First-principles data

bare (110) face of RuAl, C atom (in C10H8Co; bonded to 2 C and Co, and to 2 Ru of the surface; one of 2 alike) of reacted CoCp2 (split into C10H8Co (on Ru) and 2 × H (on Ru)), adsorbed at an areal density of 1.00/nm² by PBEsol ΔSCF on r2SCAN+rVV10 geometries (remark: its lab check passed, but had no case like this; other products may be lower) → C 1s binding energy (referenced to the Fermi level, calibrated to one measured line) 284.61 eV